Simulation summary

Crystal, Symmetry, Case, Method, Remark, Result
Co₂CuPtNi₂Si₆, Pc, 2 + 2 superlattice, DFT (PBEsol), -, volume per atom 13.1 Å³/atom
WS2, R-3m, -, GFN1-xTB (tight binding), -, electronic density of states near the Fermi level (within about 0.4 eV) 0.415 states/eV per atom
Zr₂Ti₂Ag, Cmme, 2 + 2 superlattice, MACE-MPA-0 (machine-learned potential), doubtful: it relaxed to a cell whose proportions differ from the given one's by over 8%, incompressibility 100 GPa
LaCmBr₃Cl₃, P6̄, 1 + 1 superlattice, PBEsol+U, -, largest local magnetic moment (spin contribution) 6.864 Bohr magnetons
Nb₄Se₃S₃, Pm, 1 + 1 superlattice, PET-MAD-S 1.6 (machine-learned potential), -, incompressibility 76 GPa
Ta₄ReWMnCr, Pmm2, 1 + 1 superlattice, r2SCAN meta-GGA, -, volume per atom 15.5 Å³/atom
Cu₂AlGaTe₄, Pc, 2 + 2 superlattice, HSE06 hybrid DFT, -, directional harmonic mean hole mass ⟨1/mh*⟩⁻¹ 0.262 m₀
TiNbMoCu, Pmmm, 1 + 1 superlattice, r2SCAN meta-GGA, -, mean interatomic distance between niobium and its 14 nearest neighbouring atoms 2.924 Å